| formula | symmetry | case | method | remark | result |
|---|---|---|---|---|---|
| alpha-quartz silica | P3221, No. 154 | hydrogen–phosphorus complex (H(i)–P(Si)), net spin 0 μB at charge +2 and 1 μB at charge +1 | DD-r2SCAN | it has rearranged away from the named sites; one charge is never the lowest (negative U); the pair isn't bound at some charges; one vibration describes it poorly; from an extrapolated curve; such values missed their lab check | Huang–Rhys factor S for relaxation in charge state +1 from the geometry of charge state +2 110 |
| 4H-silicon carbide | - | hydrogen–arsenic complex (H(i)–As(Si)), on the quasi-cubic site of Si, net spin 0 μB at charge +2 and 1 μB at charge +1, in a metastable form at charge +2 | DD-r2SCAN | one charge is never the lowest (negative U); the pair isn't bound at some charges; one vibration describes it poorly; from an extrapolated curve; such values missed their lab check | Huang–Rhys factor S for relaxation in charge state +1 from the geometry of charge state +2 11 |
| beta-Si3N4 | P63/m | Ti on Si's site next to interstitial H, net spin 1 μB at charge 0 and 0 μB at charge -1, in a metastable form at charge 0 | r2SCAN | a lower electronic state was found; one vibration describes it poorly; from an extrapolated curve; such values missed their lab check | Huang–Rhys factor S for relaxation in charge state 0 from the geometry of charge state -1 9.6 |
| wurtzite zinc oxide | P63mc, No. 186 | ruthenium-for-zinc substitution (RuZn), net spin 4 μB at charge +2 and 5 μB at charge +1, in a metastable form at charge +2 | HSE06 | a lower electronic state was found; one vibration describes it poorly; such values missed their lab check | Huang–Rhys factor S for relaxation in charge state +2 from the geometry of charge state +1 37; effective vibrational energy ħΩ of the charge +2 state along the +2/+1 configuration coordinate 40 meV; effective vibrational energy ħΩ of the charge +1 state along the +2/+1 configuration coordinate 38 meV |
| HfZrO4 | Pc | interstitial N, net spin 1 μB at charge 0 and 0 μB at charge -1 | HISS | one vibration describes it poorly; such values missed their lab check | Huang–Rhys factor S for relaxation in charge state 0 from the geometry of charge state -1 60; effective vibrational energy ħΩ of the charge 0 state along the 0/-1 configuration coordinate 29 meV; Huang–Rhys factor S for relaxation in charge state -1 from the geometry of charge state 0 40; effective vibrational energy ħΩ of the charge -1 state along the 0/-1 configuration coordinate 42 meV; emission linewidth at 0 K for electron capture by the 0 charge state 0.39 eV |
| zincblende cadmium telluride | F-43m, No. 216 | interstitial hydrogen atom (H(i)), net spin 1 μB at charge 0 and 0 μB at charge -1 | HSE06 | one charge is never the lowest (negative U); one vibration describes it poorly; from an extrapolated curve; such values missed their lab check | Huang–Rhys factor S for relaxation in charge state -1 from the geometry of charge state 0 100 |
| beta-gallium oxide | C2/m, No. 12 | vacancy–nitrogen complex (VO–NO), on the O site with 3 Ga neighbours at a mean 1.91 Å and the O site with 4 Ga neighbours at a mean 2.01 Å, net spin 0 μB at charge +1 and 1 μB at charge 0, in a metastable form at charge +1 | HSE06 | one charge is never the lowest (negative U); one vibration describes it poorly; from an extrapolated curve; such values missed their lab check | Huang–Rhys factor S for relaxation in charge state 0 from the geometry of charge state +1 100 |
| alpha-alumina | R-3c, No. 167 | hydrogen–zinc complex (H(i)–Zn(Al)), net spin 0 μB at charge 0 and 1 μB at charge -1, in a metastable form at charge 0 | r2SCAN | one charge is never the lowest (negative U); one vibration describes it poorly; from an extrapolated curve; such values missed their lab check | Huang–Rhys factor S for relaxation in charge state -1 from the geometry of charge state 0 62 |
| hexagonal lanthanum oxide | P-3m1, No. 164 | germanium-for-lanthanum substitution (GeLa), net spin 1 μB at charge 0 and 0 μB at charge -1, in a metastable form at charge -1 | DD-r2SCAN | one charge is never the lowest (negative U); one vibration describes it poorly; such values missed their lab check | Huang–Rhys factor S for relaxation in charge state 0 from the geometry of charge state -1 45; effective vibrational energy ħΩ of the charge 0 state along the 0/-1 configuration coordinate 37 meV; Huang–Rhys factor S for relaxation in charge state -1 from the geometry of charge state 0 73; effective vibrational energy ħΩ of the charge -1 state along the 0/-1 configuration coordinate 22 meV; emission linewidth at 0 K for electron capture by the 0 charge state 0.48 eV |
| m-zirconia | - | technetium-for-zirconium substitution (TcZr), net spin 2 μB at charge -3 and 1 μB at charge -4, in a metastable form at charge -3 | DD-r2SCAN | one charge is never the lowest (negative U); one vibration describes it poorly; such values missed their lab check | Huang–Rhys factor S for relaxation in charge state -3 from the geometry of charge state -4 51; effective vibrational energy ħΩ of the charge -3 state along the -3/-4 configuration coordinate 26 meV; Huang–Rhys factor S for relaxation in charge state -4 from the geometry of charge state -3 23; effective vibrational energy ħΩ of the charge -4 state along the -3/-4 configuration coordinate 30 meV |
| zinc-blende SiGe | F-43m | P on Ge's site next to a vacancy of Ge, an ordered alloy, net spin 1 μB at charge 0 and 0 μB at charge -1 | HSE06 | the same atoms are lower as another defect; it has rearranged away from the named sites; one vibration describes it poorly; such values missed their lab check | Huang–Rhys factor S for relaxation in charge state 0 from the geometry of charge state -1 23; effective vibrational energy ħΩ of the charge 0 state along the 0/-1 configuration coordinate 12 meV; Huang–Rhys factor S for relaxation in charge state -1 from the geometry of charge state 0 18; effective vibrational energy ħΩ of the charge -1 state along the 0/-1 configuration coordinate 12 meV; emission linewidth at 0 K for electron capture by the 0 charge state 0.05 eV |
| zircon-type ZrSiO4 | - | zirconium vacancy (VZr), net spin 0 μB at charge -2 and 1 μB at charge -3 | HSE06 | a lower electronic state was found; one charge is never the lowest (negative U); one vibration describes it poorly; such values missed their lab check | Huang–Rhys factor S for relaxation in charge state -2 from the geometry of charge state -3 27; effective vibrational energy ħΩ of the charge -2 state along the -2/-3 configuration coordinate 99 meV; Huang–Rhys factor S for relaxation in charge state -3 from the geometry of charge state -2 130; effective vibrational energy ħΩ of the charge -3 state along the -2/-3 configuration coordinate 33 meV |
| anatase titanium dioxide | I41/amd, No. 141 | nitrogen-for-oxygen substitution (NO), net spin 2 μB at charge +3 and 1 μB at charge +2, in a metastable form at charge +2 | DD-r2SCAN | one charge is never the lowest (negative U); one vibration describes it poorly; such values missed their lab check | Huang–Rhys factor S for relaxation in charge state +3 from the geometry of charge state +2 58; effective vibrational energy ħΩ of the charge +3 state along the +3/+2 configuration coordinate 21 meV; Huang–Rhys factor S for relaxation in charge state +2 from the geometry of charge state +3 42; effective vibrational energy ħΩ of the charge +2 state along the +3/+2 configuration coordinate 31 meV |
| diamond cubic silicon | Fd-3m, No. 227 | chlorine–arsenic complex (Cl(i)–As(Si)), net spin 1 μB at charge +1 and 0 μB at charge 0, in a metastable form at charge 0 | HSE06 | one charge is never the lowest (negative U); one vibration describes it poorly; such values missed their lab check | Huang–Rhys factor S for relaxation in charge state +1 from the geometry of charge state 0 17; effective vibrational energy ħΩ of the charge +1 state along the +1/0 configuration coordinate 17 meV; Huang–Rhys factor S for relaxation in charge state 0 from the geometry of charge state +1 14; effective vibrational energy ħΩ of the charge 0 state along the +1/0 configuration coordinate 16 meV; emission linewidth at 0 K for electron capture by the +1 charge state 0.03 eV; luminescence band width at 0 K for capture of a hole by the defect with charge 0 0.06 eV |
| w-aluminum nitride | - | oxygen-for-nitrogen substitution (ON), net spin 1 μB at charge 0 and 0 μB at charge -1 | HSE06 | one charge is never the lowest (negative U); one vibration describes it poorly; such values missed their lab check | Huang–Rhys factor S for relaxation in charge state 0 from the geometry of charge state -1 37; effective vibrational energy ħΩ of the charge 0 state along the 0/-1 configuration coordinate 37 meV; Huang–Rhys factor S for relaxation in charge state -1 from the geometry of charge state 0 31; effective vibrational energy ħΩ of the charge -1 state along the 0/-1 configuration coordinate 38 meV; luminescence band width at 0 K for capture of a hole by the defect with charge -1 0.56 eV |
| zincblende gallium phosphide | - | phosphorus antisite on the gallium site (PGa), net spin 1 μB at charge +1 and 0 μB at charge 0 | HSE06 | one vibration describes it poorly; from an extrapolated curve; such values missed their lab check | Huang–Rhys factor S for relaxation in charge state +1 from the geometry of charge state 0 57 |